* CrB-type strontium monosilicide: DFT-r2SCAN minimum plasma energy ħω_p over all directions 1.39 eV, ω_p (maximum over directions) 3.00 eV, root mean square Fermi velocity 4.45 10⁵ m/s, ρλ 45.2 10⁻¹⁶ Ω m², (ρλ)_min (best transport axis) 27.9 10⁻¹⁶ Ω m², resistivity × electron MFP, worst axis 95.3 10⁻¹⁶ Ω m²
* Lu3BC3 (space group Cmcm): r2SCAN+rVV10 ω_p (maximum over directions) 2.25 eV, plasma frequency spread Δω_p (max − min) 0.13 eV